Simulation summary

We ran r2SCAN+D3(BJ)-ATM on a neutral B interstitial in YScRuAg in P4mm (32-atom cell, from the pure elements) and found that its formation energy is 0.64 eV. We ran GGA-PBEsol on AlPt6Y2(001) in C2/m, monoclinic (12.0 Å thin film) and found that its work function is 4.78 eV. When Sn substituting for In in TaRu2In in P4/mmm (1 in 8) is calculated with HSE (remark: doubtful: it includes the strain energy of another functional's geometry), the substitution energy is 0.70 eV. We ran HSE on a Zn-for-Al substitution in AlPt5Mg4 in P4/mmm, tetragonal (1-in-4 replacement) and found that its density of states within about 0.4 eV of the Fermi level is 0.200 states/eV per atom. When an Y-for-Ca substitution in β-CaB2H8 in P42/m, tetragonal (1-in-4 replacement) is calculated with MACE-MPA-0 (machine-learned potential), the substitution energy is 0.29 eV. We ran r²SCAN on InIr2Ti in I4/mmm, tetragonal and found that its lattice constant a is 4.196 Å and its lattice constant c is 7.128 Å. We ran SevenNet-l3i5 (machine-learned potential) on ordered Ge0.375Sn0.375Si0.25 in Cm, monoclinic and found that its formation energy is 0.04 eV/atom. When Ni3Co3Fe(11-20) in R3m, rhombohedral (6.1 Å thin film) is calculated with MEAM (force field), the surface energy is 2.08 J/m2. We ran GGA-PBEsol on Ba2RuO2Se2 in C2/m and found that its shear modulus (Hill average) is 28.42 GPa, its Young's modulus (Hill average) is 73.14 GPa, its largest spin moment on one atom is 1.120 μB and its Poisson's ratio (Hill average) is 0.287. When the (110) surface of Cs2MnBr6 in Fm-3m (11.2 Å film) is calculated with r²SCAN, the electron affinity is 5.87 eV. When Al2GaIn3P6 in Cm, monoclinic is calculated with r2SCAN+D3(BJ) (remark: doubtful: it includes the strain energy of another functional's geometry), the formation energy is -0.50 eV/atom. We ran PBEsol+DMFT on a neutral Hf antisite on the Ti site in Mo2TiHfN4 in C2/m, monoclinic (simulation box of 32 atoms) and found that its largest lasting moment of a d shell in the paramagnet is 0.144 μB and its largest instantaneous moment of a d shell is 1.664 μB.